DFT results

r2SCAN+rVV10 predicts that the rearranged hydroxylated (OH-terminated) hexagonal La2O3(0001) surface at an adsorbed HF coverage of 1.7 nm⁻² (1.20 nm^2 surface supercell) (remark: a rebuilt layer, which a real surface needn't reach; from a provisional projection) has a mean fluorine–lanthanum ICOHP for added fluorine that is 4-fold coordinated by lanthanum and sits over 0.6 Å below at least one of those atoms of -2.10 eV and an average F-La bond order (ICOBI) for added F bonded to 4 La (at least one of them more than 0.6 Å above the F) of 0.23.